First-principles data

When rock-salt PbSe in Fm-3m is calculated with r2SCAN meta-GGA, the calculated E_g^dir is 0.543 eV. Experiment gives it a smallest direct gap of 0.29 eV (rocksalt, 300 K, direct). We ran DFT (PBE) on a 2D form of monoclinic tungsten molybdenum sulfide WMo₂S₆ in Cm (1-layer-thick film) and found that its calculated E_g^dir is 1.728 eV.